r2SCAN+rVV10 run on Ca3P2 (calcium phosphide) in Pnma (remark: without LO-TO splitting) finished: highest zone-center phonon = 327 cm-1
r2SCAN+rVV10 run on Cs2NaGaSb2 in Ibam (remark: without LO-TO splitting) finished: highest zone-center phonon = 191 cm-1
r2SCAN+rVV10 run on CsTlTe3 (cesium thallium telluride) in Imm2 (remark: without LO-TO splitting) finished: highest zone-center phonon = 137 cm-1
r2SCAN meta-GGA run on K2SrTa2O7 (potassium strontium tantalum oxide) in I4/mmm (remark: without LO-TO splitting) finished: highest zone-center phonon = 810 cm-1
r2SCAN meta-GGA run on orthorhombic Ca2Si in Pnma (remark: without LO-TO splitting) finished: highest zone-center phonon = 270 cm-1
r2SCAN+rVV10 run on K2Pd3Te4 (potassium palladium telluride) in R-3m (remark: without LO-TO splitting) finished: highest zone-center phonon = 217 cm-1
r2SCAN+rVV10 run on Na3Cu3P2 (sodium copper phosphide) in P-3m1 (remark: without LO-TO splitting) finished: highest zone-center phonon = 402 cm-1
r2SCAN+rVV10 run on NH4Na2I3 in I-42m (remark: without LO-TO splitting) finished: highest zone-center phonon = 3390 cm-1
r2SCAN meta-GGA run on SrHgAs2O7 in P-1 (remark: without LO-TO splitting) finished: highest zone-center phonon = 898 cm-1
r2SCAN+rVV10 run on NaMgBO3 in C2/c (remark: without LO-TO splitting) finished: highest zone-center phonon = 1271 cm-1
r2SCAN+rVV10 run on CaI3(SCN) in P21 (remark: without LO-TO splitting) finished: highest zone-center phonon = 2170 cm-1
r2SCAN meta-GGA run on LiTlCaO3 (lithium thallium calcium oxide) in C2/m (remark: without LO-TO splitting) finished: highest zone-center phonon = 489 cm-1
r2SCAN meta-GGA run on K2YScO4 (potassium yttrium scandium oxide) in P2/c (remark: without LO-TO splitting) finished: highest zone-center phonon = 529 cm-1
r2SCAN+D4 run on BiPSeS3 in P-1 (remark: without LO-TO splitting) finished: highest zone-center phonon = 539 cm-1
r2SCAN meta-GGA run on Sr2PdTiO6 (strontium palladium titanium oxide) in C2/m (remark: without LO-TO splitting) finished: highest zone-center phonon = 783 cm-1
r2SCAN+rVV10 run on PbBi2Po2S2 in R-3m (remark: without LO-TO splitting) finished: highest zone-center phonon = 229 cm-1